Calculated properties

crystal  symmetry  functional  result
orthorhombic AsNbV  Pnma  DFT-r2SCAN  electron occupation of the 4p subshell per arsenic atom 3.6; centroid of the occupied As 4p PDOS (EF = 0) -5.24 eV
tetragonal HfRh₄VZn₂  P4/mmm  DFT-r2SCAN  electronic DOS at the Fermi energy 0.42 per eV per atom
monoclinic CoO₆SbSr₂  P2₁/c  DFT-HSE06  highest Co on-site moment magnitude within atom-centered spheres 3.07 μ_B; highest O on-site moment magnitude within atom-centered spheres 0.13 μ_B
orthorhombic Au₆Ca₂Sr  Immm  DFT-r2SCAN  intraband plasma frequency 4.32 eV; rms Fermi velocity ⟨v_F²⟩^(1/2) 7.56 ×10⁵ m/s; interconnect figure of merit ρλ 21.4 ×10⁻¹⁶ Ω m²; ωp,min 3.92 eV; Drude plasma energy (maximum over directions) 4.55 eV; product of resistivity and electron mean free path along the most favourable axis 19.6 ×10⁻¹⁶ Ω m²
tetragonal In₂MoNi₉  P4/mmm  DFT-r2SCAN  nearest-neighbour Mo–Ni distance 2.50 Å; nearest-neighbour spacing d(Ni–Ni) 2.50 Å; nearest-neighbour Ni–In distance 2.59 Å
tetragonal BeSb₂Si  I-42d  r2SCAN+rVV10  electric field gradient Vzz at Be -0.011 ×10²¹ V/m²; beryllium electric field gradient (EFG) asymmetry parameter 0.00; Be NQCC (absolute value) 0.014 MHz; highest Be NQR frequency 0.007 MHz; electric field gradient Vzz at Si 0.116 ×10²¹ V/m²; silicon electric field gradient (EFG) asymmetry parameter 0.00
monoclinic NiPtSe₄  P2/m  r2SCAN+rVV10  magnetization 0.023 T; DOS spin polarization at EF 45 %
tetragonal Cd₂Cl₇CsLi₂  I4/mmm  r2SCAN+rVV10  nearest-neighbour Li–Cl distance 2.56 Å; nearest-neighbour Cd–Cl distance 2.57 Å; nearest-neighbour Cs–Cl distance 3.70 Å
rhombohedral Al₂Br₈KTl  R-3  r2SCAN+rVV10  avg. Bader vol. (K) 22.9 Å3; avg. Bader vol. (Tl) 34.9 Å3; avg. Bader vol. (Al) 5.3 Å3; avg. Bader vol. (Br) 41.1 Å3
tetragonal Ga₂Ir₃W  P4/mmm  DFT-r2SCAN  shear modulus G 116 GPa; Young's modulus E 305 GPa; Poisson ratio (ν) 0.31; density 17.6 g/cm3; hydrostatic bulk modulus 272 GPa; universal anisotropy factor AU 0.54
rhombohedral LaTe₂Y  R3m  r2SCAN+rVV10  absorptive part ε2 of the interband dielectric function averaged from 800 to 2500 nm 33
monoclinic Fe₂LiN₃Sr₂  C2/c  r2SCAN shifted to the HSE06 gap  long-wavelength refractive index 2.79; optical permittivity ε_opt 7.76; 589 nm refractive index 3.28; long-wavelength refractive-index anisotropy 0.528; 589 nm birefringence 1.012; direct optical absorption onset E_onset at 1 μm⁻¹ 1.69 eV
tetragonal BaNa₂S₄Sn  I-42m  r2SCAN+rVV10  S NQCC (absolute value) 22.3 MHz; highest S NQR frequency 11.2 MHz
cubic IrLuZn₄  F-43m  DFT-r2SCAN  electron occupation of the 3d subshell per zinc atom 9.9; Zn 3d-band center vs. VBM (occupied states) -8.06 eV
trigonal I₇PoTa₃  P3m1  r2SCAN+rVV10 shifted to the HSE06 gap  long-wavelength refractive index 2.91; optical permittivity ε_opt 8.45; 589 nm refractive index 3.11; long-wavelength refractive-index anisotropy 0.198; 589 nm birefringence 0.129; direct optical absorption onset E_onset at 1 μm⁻¹ 1.18 eV
Sr8AsP5  I-4  r2SCAN+rVV10  partial DOS of Sr 4d states at EF per eV and Sr atom 0.31; partial DOS of As 4s states at EF per eV and As atom 0.007; partial DOS of As 4p states at EF per eV and As atom 2.00; partial DOS of P 3p states at EF per eV and P atom 1.58